Task: estimate the rev-vdW-DF2//r2SCAN+rVV10 result for the reaction Ru(tmm)(CO)3 → Ru(tmm)(CO)2* + CO (Ru(tmm)(CO)3 = tricarbonyl(trimethylenemethane)ruthenium) at a full inhibitor layer of bis(dimethylamino)dimethylsilane (bound by SiMe2(NMe2)2 + H* → SiC4H12N* + C2H7N; 0.7 per nm²) on SiOCH model surface of methylated a-SiO2 (2.8 Si-CH3/nm², 1.4 OH/nm²) (1.45 nm² cell) (remark: not checked against measurements; one patch of a glass that a learned potential made; the slab may have a lower form).
Answer: reaction energy between isolated reactants and isolated products 1.48 eV

Task: estimate the rev-vdW-DF2 result for δ-Ni2Si(100) slab (cell axes b < a < c) with Ni termination and a SiH adsorbate layer (1.05 nm² cell) (remark: not checked against measurements).
Answer: E_form per adsorbate (mean, 1.0 nm⁻², reference states SiH4(g), H2(g)) -0.93 eV, E_form per adsorbate (mean, 7.6 nm⁻², reference states SiH4(g), H2(g)) -1.00 eV, E_form per adsorbate (mean, 9.6 nm⁻², reference states SiH4(g), H2(g)) -0.93 eV and E_form per adsorbate (mean, 11.5 nm⁻², reference states SiH4(g), H2(g)) -0.84 eV

Task: estimate the HSE06 result for P_Ge at a Ge dangling-bond site backed by three Ge atoms near the Ge(001)/Al2O3 interface (0.5 Å into the Ge from interface 2, the lower (001) face of Ge against Al2O3) (remark: one site in one model; not checked against measurements).
Answer: passivation reaction energy (negative if exothermic) exchanging atoms with black P and Ge (Fermi level at mid-gap of Ge) -0.63 eV

Q: What does r2SCAN+rVV10 give for the band of the C-H stretch of CH bonded to two C and Hf (5 modes per cell) at the reacting site after the step Si-H* + HfCp(NMe2)3 → Si-Hf(C5H5)(NMe2)2* + HNMe2 on Si(100)-(2×1):H with one H bonded to each Si of every dimer (1.2 nm² cell) (remark: the product may have lower forms)?
A: The ω_harm (intensity-weighted mean) is 3213 1/cm, the anharmonicity-corrected wavenumber (Morse model) is 3088 1/cm and the harmonic wavenumber after deuteration (H → D) is 2380 1/cm.

Task: estimate the ωB97M-V/SMD//B3LYP-D4 result for the aqueous cleavage of the Zn-O bond of Zn(OH)(H2O)2-OZn(OH)(H2O)2 (a cluster model of an oxide of In, Ga, Zn or Sn, such as IGZO or ITO) by water (helped by NH3) (3 further explicit waters, etchant at 1 mol/L, hydrolysis) (remark: this method missed its lab check; the change with temperature is unreliable; the metal has fewer neighbors than in many solids, so may react far more easily than its film; the metal may hold too few waters; ωB97M-V's barriers on metals are below measured ones; forms with a further bridge, which can be much lower, were left out).
Answer: Δ‡G at 80 °C (greatest increase from the reactants or any preceding local minimum, counting those off the path) 63.7 kJ/mol and log10 of the reaction rate per bond in 1/s from the Eyring equation at 80 °C with 1 M etchant 3.4

Task: estimate the ωB97X-D3(BJ) result for gaseous GaH3(NH3)⁻ (doublet, in loosely held pieces, anion of: amminetrihydridogallium) (remark: the ion is at best metastable).
Answer: ZPE correction 1.446 eV, lowest vibrational frequency in the harmonic approximation 76 1/cm and largest harmonic wavenumber 3591 1/cm

Task: estimate the one-shot HSE06 on r2SCAN+rVV10 orbitals and geometries result for a free-standing Hf0.5Zr0.5O2 slab (parent phase: monoclinic P21/c, orientation: (001), cation layers: 2) (Hf and Zr in alternate planes, with 2 × (O replaced by 2 F) on each face per 27 Å² cell) (remark: not checked against measurements; the k-mesh can miss a band edge).
Answer: IP (surface with the higher vacuum level) 10.80 eV, E_vac − E_VBM at the surface with the lower E_vac 10.69 eV, electron affinity referenced to the higher of the slab's two vacuum levels 4.30 eV, depth of the conduction band minimum below the lower of the two surface vacuum levels 4.19 eV and calculated energy band gap (counting any surface states) 6.50 eV

Q: What does HSE06 on r2SCAN geometries give for an In atom (bonded to 6 O; 3.68 Å from the defect) at an O vacancy holding one H (charge -1; as H on metal; the missing O was bonded to 1 In, 1 Ga and 2 Zn; nearest metals Zn at 2.1 Å, In at 2.3 Å, Zn at 2.3 Å, Ga at 2.5 Å and Ga at 3.4 Å) in amorphous In-Ga-Zn oxide (In:Ga:Zn = 1:1:2) (remark: such values missed their lab check, which had only other elements; a learned potential made the glass; metals trap two of the electrons, and in HSE06 such forms are almost never as stable as charge +1; includes a lasting rearrangement of the glass)?
A: The QCC C_Q for In-115 is 193 MHz.

Q: What does r2SCAN give for H interstitial near the amorphous HfO2/amorphous InGaZn4O7 interface (5.8 Å into the amorphous HfO2 from interface 2, bonded to 1 O at charge +1, bonded to 2 Hf at charge -1) (remark: one site in one model; its depth differs with its charge; the same calculation in HSE06 missed its lab check)?
A: The effective correlation energy U for defect charge q = 0 is -3.57 eV.

Task: estimate the LAK with a full core hole on r2SCAN geometries result for an O atom (neighbours In at 2.08 Å (which has 5 O), In at 2.09 Å (6 O), In at 2.21 Å (5 O); 3.61 Å from the defect) at an O vacancy (charge 0; the missing O was bonded to 3 In; nearest metals In at 1.9 Å, In at 2.4 Å, In at 3.1 Å, In at 3.7 Å and In at 3.8 Å) in non-crystalline In2O3 (1 eV broadening, energy scale calibrated to ZnO's measured peak) (remark: not checked against measurements; a learned potential made the glass; the structure isn't a minimum in HSE06; it may ionize in a larger cell; includes a lasting rearrangement of the glass).
Answer: O K-edge absorption cross section at the 1st of 3 peaks 1.05 Mb, σ_peak (O K-edge, 2nd of 3 peaks) 0.62 Mb and O K-edge NEXAFS cross section at the 3rd of 3 maxima 0.60 Mb

Task: estimate the LC-ωPBE-D3(BJ)/SMD//B3LYP-D4 result for acidic Ga–Sb hydrolysis (cluster: GaCl2(H2O)-SbH2, model for: GaSb, etchant: aq. H3O⁺) (3 further explicit waters, etchant at 1 mol/L, hydrolysis) (remark: this method missed its lab check; includes the metal's uptake of water; the metal may hold too few waters).
Answer: G_rel of the reactant complex (RC) at 25 °C, with the infinitely separated reactants set to zero 24.5 kJ/mol, Gibbs energy of the first transition state relative to the separated reactants (2 H transfers, 25 °C) 73.8 kJ/mol, ΔG(separated reactants → intermediate) at 25 °C (bond intact, no new groups on the metal other than aqua ligands) 36.7 kJ/mol, Gibbs free energy of TS2 (Ga–Sb bond cleavage) relative to the separated reactants at 25 °C 64.7 kJ/mol and Gibbs free energy of the product complex relative to the separated reactants at 25 °C 21.5 kJ/mol

Task: estimate the harmonic transition-state theory on RPBE//rev-vdW-DF2 result for CH3C(CH2)CH3* → CH3C(CH)CH3* + H* on Ru(10-15).
Answer: log10 of the forward rate constant in s⁻¹ at 200 °C 7.7, log10 of the forward rate constant in s⁻¹ at 300 °C 8.6, log10 of the forward rate constant in s⁻¹ at 400 °C 9.2, log10 of the reverse rate constant in s⁻¹ at 300 °C, per site at unit coverages 7.0 and log10 of the reactive sticking coefficient at 300 °C -2.4

Q: What does r2SCAN give for an H atom (neighbours Zn at 1.67 Å (which has 4 O), In at 1.82 Å (5 O); nearest O at 2.52 and 2.52 Å) at an O vacancy holding one H (charge -1; as H on metal; the missing O was bonded to 1 In and 2 Ga; nearest metals Ga at 1.5 Å, Ga at 1.7 Å, In at 2.7 Å, Zn at 3.1 Å and In at 3.5 Å) in amorphous InGaZnO_x (In/Ga/Zn molar ratio 1/3/2) (remark: such values missed their lab check, which had only other elements; a learned potential made the glass; metals trap two of the electrons, and in HSE06 such forms are almost never as stable as charge +1)?
A: The ²H quadrupole coupling C_Q (eQV_zz/h) is 0.056 MHz and the quadrupole asymmetry parameter η is 0.64.

Q: What does rev-vdW-DF2//r2SCAN+rVV10 give for the reaction Ru(tmm)(CO)3 → Ru(tmm)(CO)2* + CO (Ru(tmm)(CO)3 = tricarbonyl(trimethylenemethane)ruthenium) at a full inhibitor layer of 3-hexyne (bound by hexyne + H* → C6H11*; 2.7 per nm²), less one molecule per cell, on a-TiO2 with an OH site density of 4.1 sites/nm² (1.46 nm² cell) (remark: not checked against measurements; an unconfirmed saddle; one patch of a glass that a learned potential made)?
A: The apparent barrier (transition state vs. separated reactants) is 1.10 eV, the barrier height measured from the adsorbed state is 1.67 eV and the change in transition-state energy on inhibition, inhibited minus uninhibited, most favourable site on each surface is 0.04 eV.

Task: estimate the B2GP-PLYP-D3(BJ)//ωB97X-D3(BJ) result for the gas-phase ion-pair formation e⁻ + WOBr3 → WBr3⁺ + O⁻ + e⁻ (remark: not checked against measurements; a ground state's spin is unsure).
Answer: reaction threshold energy from thermochemistry at 0 K 13.80 eV

Q: What does transition-state theory on HSE06-D3(BJ)//r2SCAN+rVV10 give for the reaction O-H* + Hf(NMe2)4 → O-Hf(NMe2)3* + HNMe2 (Hf(NMe2)4 = tetrakis(dimethylamido)hafnium) at a full inhibitor layer of acetic acid (bound by AcOH + OH* → C2H3O2* + H2O; 3.4 per nm²), less one molecule per cell, on amorphous WO3 with 4.1 OH per nm² (a model of tungsten's native oxide) (1.46 nm² cell, gas at 10 Pa) (remark: not checked against measurements; from a constrained structure, not a true saddle; its electronic state is in doubt; may be too low, as electrons probably enter the slab's coarsely sampled conduction band; one patch of a glass that a learned potential made; the constraint may raise the top; with estimated vibrations)?
A: The Arrhenius activation energy of the surface reaction starting from the adsorbed state at 250 °C is 1.10 eV, the log10[k(250 °C)/s⁻¹] for the adsorbed precursor state reacting is 2.6, the log10 of the reverse rate constant in s⁻¹ at 250 °C is 2.4 and the log10 of the reaction probability per surface collision at 250 °C is -6.7.

Q: What does PW6B95-D3(BJ)//ωB97X-D3(BJ) give for the reactant complex of the gas-phase ligand exchange Cu(acac)2 + AlH3 → CuH(acac) + AlH2(acac) (doublet; acac: acetylacetonate) (remark: not checked against measurements)?
A: The enthalpy at 298 K with respect to the infinitely separated reactants is -109.8 kJ/mol.

Task: estimate the LAK + Boltzmann transport result for (111)-oriented fluorite-phase NiSi2, terminated by Si, with chlorine deposited at random positions (4.0 at./nm²) and annealed (mean of 2 samples, cut with its top layer 0.78 Å above the next (Ni) layer, 151 Å² surface cell) (remark: the same calculation in r2SCAN missed its lab check on pure metals; the samples are probably one ordered structure).
Answer: complement of the specularity parameter, 1 - p (0 for specular scattering) 0.608 and resistivity increase due to surface scattering times film thickness, per surface, for thick films 19.05 μΩ cm nm

Task: estimate the LDA on r2SCAN+rVV10 geometries result for a T-phase (P4mm) PbTiO3 (001) layer between two grounded Pt (001) contacts (16 cation planes thick, ending in TiO2 below and PbO above, fcc Pt strained to fit the film, abrupt single-domain model) (remark: not checked against measurements; a band edge is near the Fermi level in r2SCAN+rVV10, so carriers may spill into the film).
Answer: ferroelectric modulation of the two-interface mean electron barrier (P↑ minus P↓) 0.29 eV

Task: estimate the rev-vdW-DF2 result for MgCp2 adsorbed on Ir(111), with a quarter layer of O in fcc hollows (2×2) (coverage 0.98 per nm², intact) (remark: partly dissociated, with a bond stretched by over 18%).
Answer: shortest bond length between an Mg atom of the adsorbate and an Ir atom of the surface 2.65 Å

Task: estimate the LAK on r2SCAN geometries result for a Ga atom (neighbours O at 1.81, 1.85, 1.85 and 1.93 Å; nearest metal Zn at 2.88 Å; 6.28 Å from the defect) at an O vacancy holding one H (charge 0; as H on metal; the missing O was bonded to 1 In, 1 Ga and 1 Zn; nearest metals Zn at 1.8 Å, In at 2.4 Å, Ga at 2.8 Å, In at 3.2 Å and Zn at 3.4 Å) in a-InGaZnO4 at a low density of 5.53 g/cm³ (remark: a learned potential made the glass; it may ionize in a larger cell; this form is never the stable one in HSE06).
Answer: s-projected atomic spin population (PAW sphere) 0.003 electrons, p contribution to the atom's net spin in its projector augmented-wave (PAW) sphere 0.001 electrons and d-projected spin population within the atomic PAW sphere 0.001 electrons

Task: estimate the PBE0-D3(BJ)//ωB97X-D3(BJ) result for the gas-phase dissociative ionization e⁻ + MoO(OMe)2 → Mo(OMe)2 + O⁺ + 2 e⁻ (remark: not checked against measurements; a ground state's spin is unsure).
Answer: reaction threshold energy from thermochemistry at 0 K 20.57 eV

Q: What does r2SCAN+rVV10 give for the reaction Si-O + NH3 → Si-NH2 + H-O of one molecule with one Si-O bond in amorphous SiOCN network in which 11% of the atoms are hydrogen (simulation cell Si40O40N18C10H14) (at one 1.64 Å bond picked as typical, with the attacked Si bonded to 4 O, and the leaving O to 2 Si at an angle of 114° to the bond, before the molecule comes) (remark: the glass is a bond-switching model)?
A: The Bader charge on the attacked Si atom is 3.25 e and the Bader charge of the leaving oxygen is -1.63 e.

Task: estimate the r2SCAN-D4//ωB97X-D3(BJ) result for the gas-phase electron-impact dissociative ionization e + SiH2FI → SiH2I⁺ + F + 2e (remark: not checked against measurements).
Answer: reaction threshold energy from thermochemistry at 0 K 14.03 eV